Simulation summary

ε-V4Ag2O11 in C2/m, O vacancy, site 4i at 0.18 0 0.02
functional: r2SCAN with HSE06 band edges
remark: further charges may be stable
ZPL for capture of a valence-band hole (initial charge state +1): 1.49 eV
lattice relaxation energy for hole capture by the +1 charge state: 0.45 eV
mean phonon energy of the q → q + 1 hole-capture transition with q = +1: 78 meV
lower bound on the Huang–Rhys factor S for hole capture in charge state +1: 5.8
classical hole capture barrier (q = +1): 0.59 eV
luminescence band maximum for radiative capture of a hole by the defect with charge +1: 1.03 eV